Within DFT-HSE06, near-interface oxygen vacancy in a-ZrO$_{2}$/a-Al$_{2}$O$_{3}$ (site with 2 Al and 1 Zr neighbors in amorphous Al$_{2}$O$_{3}$, 0.5 Å away from interface 2) (remark: one site in one model; a nearby site is lower; a lower state of another sort isn't counted; a lower structure may be missing; this method missed its lab check) is found to have a +2/+1 trap level above the valence band edge of amorphous ZrO$_{2}$ of 2.95 eV, a depth of the (+2/+1) defect level below the conduction band edge of amorphous ZrO$_{2}$ of 2.11 eV, a +2/+1 trap level above the valence band edge of amorphous Al$_{2}$O$_{3}$ of 2.57 eV and a depth of the (+2/+1) defect level below the conduction band edge of amorphous Al$_{2}$O$_{3}$ of 2.87 eV.
Within HISS, an O vacancy near the interface of amorphous ZrO2 on amorphous SiO2 (2.7 Å into the amorphous ZrO2 from interface 1, at a site bonded to 3 Zr) (remark: one site in one model; the glass itself may hold the carrier; includes a wider rearrangement of the stack; not converged with the cell's size; the same calculation in HSE06 missed its lab check) is found to have a +1/0 trap level above the valence band edge of amorphous ZrO$_{2}$ of 5.43 eV.